When Ta3Rh5 (Cmmm) (-0.8% biaxial strain in the (001) plane) is calculated with MACE-MPA-0 (machine-learned potential), the energy relative to the unstrained cell is 1.718 meV/atom and the mean in-plane stress, positive in tension is -2.257 GPa.
We ran EAM (force field) on CuAl2-type NiTa2 (I4/mcm) (-2% equibiaxial strain in (100)) and found that its energy relative to the unstrained cell is 5.596 meV/atom and its mean in-plane stress, positive in tension is -2.932 GPa.